When free carriers (electrons) in Ba₂InSbSe₅ in Cmc2₁ is calculated with r2SCAN+SOC, the thermoelectric power at 300 K and a carrier density of 1e+18 cm⁻³ is -338 μV K⁻¹, the thermoelectric power at 300 K and a carrier density of 1e+19 cm⁻³ is -165 μV K⁻¹, the thermoelectric power at 300 K and a carrier density of 1e+20 cm⁻³ is -98 μV K⁻¹ and the thermoelectric power at 300 K and a carrier density of 1e+21 cm⁻³ is -21 μV K⁻¹.
When alpha-PbO2-type manganese(II) fluoride (at a temperature of 300 K) is calculated with r2SCAN+U, the third-order force as a percentage of the second-order force for classical thermal displacements is 23, the percent 4-phonon contribution to τ⁻¹ of heat-carrying phonons is 11 and the percentage of lattice thermal conductivity from wave-like tunnelling is 12.
We ran r2SCAN+U+rVV10 on TiCl₃ (titanium trichloride) in C2/c and found that its square root of the per-axis mean-square displacement (MSD) of Ti at 0 K is 0.049 Å and its square root of the per-axis mean-square displacement (MSD) of Cl at 0 K is 0.060 Å.
When BaCuAs in P6₃/mmc is calculated with r2SCAN+rVV10, the mean atomic volume is 24.7 Å³ per atom.